crystal & system & method & rise of the TiO2 (at 97.62 fs) [Å] & rise of the TiO2 (at 122.35 fs) [Å] & rise of the TiO2 (at 151.57 fs) [Å] \\
\hline
bare TiN(100) modified by 2:1 O-for-N replacement (1.4/nm²) & recoil ejection of TiO2 from the surface, outward-normal kick to the whole TiO₂ group incl. shared ligands, 4 Ti-N and 4 O-Ti bonds to the surface, Ti 1.65 Å below the highest atom, 0.71 nm² cell, 0 K, one trajectory, 13.15 eV recoil & r²SCAN molecular dynamics & 3.51 & 4.00 & 4.53 \\